Computed values

Crystal, Symmetry, Method, Remark, Result, experiment
indium gallium aluminum arsenide InGa4AlAs6, "P3m1, #156", MACE-MPA-0 (machine-learned potential), -, shear modulus (Hill average) 28.68 GPa; Young's modulus (Hill average) 74.42 GPa; elastic constant C11 101.9 GPa; elastic constant C12 48.31 GPa; elastic constant C13 30.08 GPa; elastic constant C33 131.0 GPa, -
W3Ag intermetallic, "P2/m, #10", EAM (force field), -, shear modulus (Hill average) 108.2 GPa; Young's modulus (Hill average) 283.4 GPa, -
zinc blende CdSe, "F-43m, #216", r2SCAN, -, shear modulus (Hill average) 15.34 GPa; Young's modulus (Hill average) 41.93 GPa; elastic constant C11 63.77 GPa; elastic constant C12 46.70 GPa; elastic constant C44 22.71 GPa, "CdSe (F-43m): Young's modulus = 53 GPa (film, on GaSb (211)B substrate, nanoindentation); CdSe (P63mc): shear modulus = 15 GPa (polycrystal, 298 K)"
WMoN2, P63/mmc, MACE-MPA-0 (machine-learned potential), -, shear modulus (Hill average) 228.7 GPa; Young's modulus (Hill average) 589.2 GPa; elastic constant C11 749.7 GPa; elastic constant C12 353.6 GPa; elastic constant C13 252.4 GPa; elastic constant C33 959.8 GPa, -
cubic CsHgCl3, "Pm-3m, #221", SCAN, -, shear modulus (Hill average) 12.34 GPa; Young's modulus (Hill average) 33.15 GPa; elastic constant C11 54.37 GPa; elastic constant C12 25.61 GPa; elastic constant C44 11.15 GPa; Poisson's ratio (Hill average) 0.343, -
V2SnSiO8, "Imm2, #44", MACE-MPA-0 (machine-learned potential), -, shear modulus (Hill average) 101.3 GPa; Young's modulus (Hill average) 264.3 GPa; Poisson's ratio (Hill average) 0.304; longitudinal speed of sound in a polycrystal 8.435 km/s; transverse speed of sound in a polycrystal 4.476 km/s; elastic Debye temperature 684.4 K, -
In2GaSbAs2, "P3m1, #156", PBE, -, shear modulus (Hill average) 24.88 GPa; Young's modulus (Hill average) 63.27 GPa; elastic constant C11 81.96 GPa; elastic constant C12 30.28 GPa; elastic constant C13 24.49 GPa; elastic constant C33 92.91 GPa, -
BaCa2PAs, "P4mm, #99", PBEsol, -, shear modulus (Hill average) 8.96 GPa; Young's modulus (Hill average) 24.42 GPa; elastic constant C11 55.21 GPa; elastic constant C12 11.14 GPa; elastic constant C13 23.17 GPa, -
In3NAs2, "I-4m2, #119", PBE+D3(BJ), -, shear modulus (Hill average) 26.59 GPa; Young's modulus (Hill average) 70.61 GPa; elastic constant C11 113.7 GPa; elastic constant C12 39.84 GPa; elastic constant C13 55.75 GPa; elastic constant C33 85.54 GPa, -
WTaFe2, Fm-3m, EAM (force field), -, shear modulus (Hill average) 81.20 GPa; Young's modulus (Hill average) 217.5 GPa; elastic constant C11 293.5 GPa; elastic constant C12 191.9 GPa; elastic constant C44 111.2 GPa; Poisson's ratio (Hill average) 0.339, -
lead bismuth titanium oxide PbBi2TiO6, "R3, #146", MACE-MPA-0+D3(BJ) (machine-learned potential), -, shear modulus (Hill average) 14.56 GPa; Young's modulus (Hill average) 41.14 GPa; elastic constant C11 147.4 GPa; elastic constant C12 129.8 GPa; elastic constant C13 55.04 GPa; elastic constant C33 64.65 GPa, -
Cd2Hg2S3Se, "Cm, #8", Stillinger-Weber (force field), -, shear modulus (Hill average) 30.29 GPa; Young's modulus (Hill average) 77.95 GPa; Poisson's ratio (Hill average) 0.287; longitudinal speed of sound in a polycrystal 3.956 km/s; transverse speed of sound in a polycrystal 2.164 km/s; elastic Debye temperature 243.4 K, -
B1 RbCl, -, PBE+D3, -, shear modulus (Hill average) 7.20 GPa; Young's modulus (Hill average) 18.21 GPa; elastic constant C11 30.01 GPa; elastic constant C12 4.36 GPa; elastic constant C44 4.79 GPa, "shear modulus = 7.8 GPa, Young's modulus = 19 GPa (polycrystal, 298 K), C11 = 36.24 GPa (cubic, single crystal, 300 K), C12 = 6.2 GPa (single crystal, 300 K), C44 = 4.75 GPa (B1, single crystal, 298 K, adiabatic)"
LiAgIn2S4, I-4, PET-OMAD-S (machine-learned potential), -, shear modulus (Hill average) 16.82 GPa; Young's modulus (Hill average) 45.01 GPa; elastic constant C11 58.77 GPa; elastic constant C12 38.12 GPa; elastic constant C13 40.37 GPa; elastic constant C33 60.90 GPa, -
Pd2Co3 intermetallic, "R-3m, #166", PET-OMat-S (machine-learned potential), -, shear modulus (Hill average) 80.28 GPa; Young's modulus (Hill average) 208.6 GPa, -
WMoRu6 intermetallic, "P-6m2, #187", MACE-MPA-0 (machine-learned potential), -, shear modulus (Hill average) 161.8 GPa; Young's modulus (Hill average) 416.0 GPa; elastic constant C11 539.2 GPa; elastic constant C12 186.0 GPa; elastic constant C13 212.0 GPa; elastic constant C33 620.1 GPa, -
molybdenum gallium telluride Mo4GaTe8, "F-43m, #216", PET-OMat-S (machine-learned potential), -, shear modulus (Hill average) 40.52 GPa; Young's modulus (Hill average) 99.54 GPa; elastic constant C11 111.3 GPa; elastic constant C12 35.90 GPa; elastic constant C44 42.53 GPa, -
SnCO4, "I-4, #82", PBE, -, shear modulus (Hill average) 17.11 GPa; Young's modulus (Hill average) 44.80 GPa; elastic constant C11 77.87 GPa; elastic constant C12 12.61 GPa; elastic constant C13 33.29 GPa, -
CsCl-type CoAl, -, MEAM (force field), -, shear modulus (Hill average) 110.8 GPa; Young's modulus (Hill average) 270.8 GPa; elastic constant C11 267.5 GPa; elastic constant C12 110.1 GPa; elastic constant C44 139.3 GPa, Young's modulus = 294 GPa (B2)
hafnium zirconium chromium nitride HfZrCrN3, "P3m1, #156", SevenNet-l3i5 (machine-learned potential), not the ground state, shear modulus (Hill average) 60.72 GPa; Young's modulus (Hill average) 164.9 GPa; elastic constant C11 272.1 GPa; elastic constant C12 163.4 GPa; elastic constant C13 160.9 GPa; elastic constant C33 232.8 GPa, -
SnGeSi2O8, "Pmmm, #47", rigid-ion Morse (force field), -, shear modulus (Hill average) 133.6 GPa; Young's modulus (Hill average) 345.4 GPa, -
tungsten molybdenum sulfide W3MoS8, "P-6m2, #187", GFN1-xTB (tight binding), doubtful: it relaxed to a cell whose proportions differ from the given one's by over 8%, shear modulus (Hill average) 34.11 GPa; Young's modulus (Hill average) 86.29 GPa; elastic constant C11 191.3 GPa; elastic constant C12 39.35 GPa; elastic constant C13 13.77 GPa, -
PtCrO2, C2/m, SevenNet-l3i5 (machine-learned potential), doubtful, shear modulus (Hill average) 49.24 GPa; Young's modulus (Hill average) 133.8 GPa; highest zone-centre vibration of the computed cell 689.4 cm⁻¹; Poisson's ratio (Hill average) 0.358; longitudinal speed of sound in a polycrystal 4.755 km/s; transverse speed of sound in a polycrystal 2.233 km/s, -
cesium rubidium bromide CsRbBr8, "Pc, #7", PET-OMat-S (machine-learned potential), -, shear modulus (Hill average) 2.24 GPa; Young's modulus (Hill average) 5.76 GPa; Poisson's ratio (Hill average) 0.286; longitudinal speed of sound in a polycrystal 1.474 km/s; transverse speed of sound in a polycrystal 0.807 km/s; elastic Debye temperature 77.45 K, -